Calculated properties

GaAlN2 [P3m1], -0.75% biaxial strain in the (11-20) plane | PBE | average electron effective mass 0.23 m_e
ZrCuPb [P6_3/mmc], -1.2% equibiaxial strain in (0001) | PBE | atomic volume 20 Å³ per atom
InGa2N3 [I-4m2], -2% uniaxial deformation along [001] | PBEsol (remark: without LO-TO splitting) | highest-frequency Γ mode without LO–TO splitting 639 cm⁻¹
NbV2MoS6 [R3] | r²SCAN (remark: doubtful: it relaxed to a cell whose proportions differ from the given one's by over 8%) | theoretical band gap Eg 0.0 eV